PBE run on HfSn3Se2S6, sheet (remark: doubtful: it includes the strain energy of another functional's geometry) finished: mixing enthalpy ΔH_mix with respect to HfSn3Se8 and HfSn3S8 in the same 2D structure = 7.002 meV per atom
r2SCAN run on HfSn3Se3S5, sheet (remark: doubtful: it includes the strain energy of another functional's geometry) finished: mixing enthalpy ΔH_mix with respect to HfSn3Se8 and HfSn3S8 in the same 2D structure = 9.684 meV per atom